DFT results

Compound  Symmetry  System  Theory  Enthalpy of solution of I substituting for Al [eV]  Enthalpy of solution of I substituting for Al at the solubility limit [eV]  Relaxation volume of I on the Al site [Å^3]
Ni3Sn-type La3Al  P63/mmc  dilute I solute  r²SCAN  -1.31  1.30  5.0